CdTe doped to 10^16.5 cm⁻³ with lithium and grown at 650 °C with the anion chemical potential a fraction 1 of the way from the anion-poor to the anion-rich limit was studied in VASP (PBEsol with hybrid band edges), where its log10 hole carrier concentration (cm-3) equals 16.54, its acceptor level above the valence band maximum equals 0.0498 eV, its log10 of the compensating charge density in cm⁻³ equals 15.4 and its solute supersaturation Δμ equals -0.761 eV.

the 4H polytype of SiC containing 10^20.5 Al atoms/cm³ and 10^20 N atoms/cm³ as dopants after growth at 1725 °C in a 10^−1 bar hydrogen ambient with anion share 0.9 was studied in VASP (PBEsol with hybrid band edges) (remark: hydrogen from H2 or its compound with the anion, whichever gives it the lower chemical potential), where its log10 hole carrier concentration (cm-3) equals 17.03, its acceptor level above the valence band maximum equals 0.354 eV and its solute supersaturation Δμ equals 0.437 eV.